{"compound": "ZrReSi", "space_group": "P4/nmm", "method": "r²SCAN", "remark": "the magnetic order is undecided", "magnetic moment [μB/atom]": 0.10}